DFT results

We ran HISS + transition-state theory with a kT/h prefactor on an O vacancy near the SiO2/4H-SiC interface on the polar basal-plane faces (3.1 Å into the amorphous SiO2 from interface 1, the Si face, (0001), of 4H-SiC against SiO2, total charge 0, reaction: Si-Si + H2O → Si-OH + H-Si) (remark: one path at one site in one model; a route with other bond changes is lower; not checked against measurements) and found that its log10 of the zero-point-corrected forward rate per second (at 125 °C) is -28.0, its log10 of the zero-point-corrected forward rate per second (at 400 °C) is -11.0, its log10 of the zero-point-corrected reverse rate per second (at 125 °C) is -40.6 and its log10 of the zero-point-corrected reverse rate per second (at 400 °C) is -18.5.
When a Si dangling bond (backed by two Si and one O) near the interface of SiO2 on Si(001) (model 3) (0.7 Å into the Si from interface 2, total charge 0, reaction: Si-H → H in one of that atom's back bonds) is calculated with r2SCAN + transition-state theory with a kT/h prefactor (remark: one path at one site in one model; the same calculation in HSE06 missed its lab check), the log10 of the zero-point-corrected forward rate per second (at 125 °C) is -10.2 and the log10 of the zero-point-corrected forward rate per second (at 400 °C) is -0.5.
When O vacancy in the vicinity of the a-InGaZnO4/a-SiO2 interface (6.4 Å into the amorphous InGaZnO4 from interface 1, total charge 0, reaction: the O vacancy + H2 → 2 H on its cations) is calculated with HSE06 + transition-state theory with a kT/h prefactor (remark: one path at one site in one model; the reactants have a lower arrangement; not checked against measurements), the log10 of the zero-point-corrected forward rate per second (at 125 °C) is 10.9 and the log10 of the zero-point-corrected forward rate per second (at 400 °C) is 12.0.
When a Si dangling bond (backed by three Si, a centre of the Pb family) near the interface of SiO2/Si0.75Ge0.25(110) strained to Si (0.7 Å into the Si0.75Ge0.25 from interface 2, total charge +1, reaction: Si-H + H in a bond of the channel → bare Si + H2) is calculated with r2SCAN + transition-state theory with a kT/h prefactor (remark: one path at one site in one model; the H2 is bound to the site; the same calculation in HSE06 missed its lab check), the log10 of the zero-point-corrected forward rate per second (at 125 °C) is 3.0, the log10 of the zero-point-corrected forward rate per second (at 400 °C) is 7.3, the log10 of the zero-point-corrected reverse rate per second (at 125 °C) is 5.6 and the log10 of the zero-point-corrected reverse rate per second (at 400 °C) is 8.8.
When intact Zn–O bond near the amorphous HfO2/amorphous InGaZn4O7 interface (1.9 Å into the amorphous InGaZn4O7 from interface 2, total charge 0, reaction: among the atoms of Zn-O + HF, a step that breaks Zn-O, Zn-F, O-Hf, Hf-O and O-H and forms Zn-F, O-Hf, O-H and Hf-O) is calculated with r2SCAN+rVV10 + transition-state theory with a kT/h prefactor (remark: one path at one site in one model; a more direct path may be much lower; may include a change elsewhere in the stack; an end point may not be fully relaxed; not checked against measurements), the log10 of the zero-point-corrected forward rate per second (at 125 °C) is -2.1, the log10 of the zero-point-corrected forward rate per second (at 400 °C) is 4.3, the log10 of the zero-point-corrected reverse rate per second (at 125 °C) is 3.0 and the log10 of the zero-point-corrected reverse rate per second (at 400 °C) is 7.3.
When an O vacancy near the Al2O3/cation-terminated In0.5Ga0.5As(001) interface (5.8 Å into the amorphous Al2O3 from interface 1, the upper cation-terminated (001) face of In0.5Ga0.5As against Al2O3, total charge +1, reaction: H in the O vacancy → the vacancy + H on a nearby anion) is calculated with HSE06 + transition-state theory with a kT/h prefactor (remark: one path at one site in one model; not checked against measurements), the log10 of the zero-point-corrected forward rate per second (at 125 °C) is -16.8 and the log10 of the zero-point-corrected forward rate per second (at 400 °C) is -4.4.